First-principles data

Calculations on ZnPbSe2 [I-42d] with GGA-PBEsol yield a CBM effective mass of 0.33 m_e.